{"compound": "ordered LaAs0.5Sb0.5", "space_group": "#123", "method": "PBEsol", "formation energy [eV/atom]": -1.35}
{"compound": "Zr3Te", "space_group": "#123", "method": "PBEsol", "formation energy [eV/atom]": -0.48}
{"compound": "ordered CoSn0.5Ge0.5", "space_group": "#14", "method": "HSE06", "remark": "doubtful: it includes the strain energy of another functional's geometry", "formation energy [eV/atom]": 0.16}
{"compound": "ZnMoN2", "space_group": "#186", "method": "r2SCAN", "formation energy [eV/atom]": -0.43}
{"compound": "Sc2Fe3RuC2P2", "space_group": "Cm", "method": "PBEsol", "formation energy [eV/atom]": -0.75}
{"compound": "Cs2PdH6", "space_group": "Fm-3m", "method": "PET-MAD-S 1.6 (machine-learned potential)", "formation energy [eV/atom]": -0.25}
{"compound": "Ag2BiO4", "space_group": "I41/a", "method": "SevenNet-0 (machine-learned potential)", "formation energy [eV/atom]": -0.56}
{"compound": "Hf2W2C3Si", "space_group": "#194", "method": "MS-B86bl", "remark": "doubtful: it includes the strain energy of another functional's geometry", "formation energy [eV/atom]": -0.27}
{"compound": "K2Hg2SO3Cl4", "space_group": "#11", "method": "r2SCAN", "formation energy [eV/atom]": -1.42}
{"compound": "Sr3Ti2O6", "space_group": "#139", "method": "SevenNet-0 (machine-learned potential)", "formation energy [eV/atom]": -2.92}
{"compound": "NaAgAl2Se4", "space_group": "#82", "method": "PBEsol", "formation energy [eV/atom]": -0.77}
{"compound": "lanthanum lutetium oxide", "space_group": "#156", "method": "r2SCAN", "formation energy [eV/atom]": -3.74}